Computed values

When a Ga atom (neighbours O at 1.88, 1.93, 1.97, 2.02 and 2.24 Å; nearest metal Ga at 2.70 Å; 3.68 Å from the defect) at an O vacancy (charge +2; the missing O was bonded to 3 Ga; nearest metals Ga at 1.7 Å, Ga at 2.0 Å, Ga at 2.8 Å, Ga at 3.3 Å and Ga at 3.3 Å) in non-crystalline Ga₂O₃ is calculated with LAK ΔSCF on r2SCAN geometries (remark: not checked against measurements; a learned potential made the glass; includes a lasting rearrangement of the glass; without the cell's charged background, about 0.2 eV higher per unit of positive charge), the core-level Ga 2p binding-energy shift (relative to its element's mean in the defect-free film) is 0.75 eV.
When a Ga atom (with a share of the trapped electrons; neighbours O at 1.92, 1.92 and 1.98 Å; nearest metal Zn at 2.62 Å; 3.78 Å from the defect) at an O vacancy holding one H (charge -1; as H on metal; the missing O was bonded to 4 Zn; nearest metals Zn at 1.7 Å, Zn at 2.0 Å, Zn at 2.3 Å, Zn at 2.7 Å and Zn at 3.3 Å) in amorphous Ga-Zn oxide (Ga:Zn = 1:2) is calculated with r2SCAN ΔSCF (remark: not checked against measurements; a learned potential made the glass; it may ionize in a larger cell; metals trap two of the electrons, and in HSE06 such forms are almost never as stable as charge +1; includes a lasting rearrangement of the glass; without the cell's charged background, about 0.2 eV higher per unit of positive charge), the core-level Ga 2p binding-energy shift (relative to its element's mean in the defect-free film) is -1.09 eV.
When a Ga atom (with a share of the trapped electrons; neighbours O at 1.86, 1.93 and 1.93 Å; nearest metal Ga at 2.46 Å; 1.7 Å from the defect) at an O vacancy with one H 2.1 Å away (charge -1; as H on metal; the missing O was bonded to 3 Ga; the metals nearest to the vacant site are Ga at 1.5 Å, Ga at 1.7 Å, Ga at 2.5 Å, Ga at 3.5 Å and Zn at 3.5 Å) in gallium zinc oxide (amorphous, 5 Ga per 1 Zn) is calculated with r2SCAN ΔSCF (remark: not checked against measurements; a learned potential made the glass; metals trap two of the electrons; without the cell's charged background, about 0.2 eV higher per unit of positive charge), the core-level Ga 2p binding-energy shift (relative to its element's mean in the defect-free film) is -0.71 eV.
When a Ga atom (neighbours O at 1.84, 1.88, 1.93, 1.94 and 2.17 Å; nearest metal Zn at 2.90 Å; 2.62 Å from the defect) at interstitial H (charge +1; as a hydroxyl; nearest metals Zn at 2.5 Å, Ga at 2.5 Å, Ga at 2.6 Å, Zn at 2.6 Å and Ga at 2.7 Å) in non-crystalline In–Ga–Zn oxide with [In]:[Ga]:[Zn] = 1:4:1 is calculated with LAK ΔSCF on r2SCAN geometries (remark: not checked against measurements; a learned potential made the glass; without the cell's charged background, about 0.2 eV higher per unit of positive charge), the core-level Ga 2p binding-energy shift (relative to its element's mean in the defect-free film) is 0.26 eV.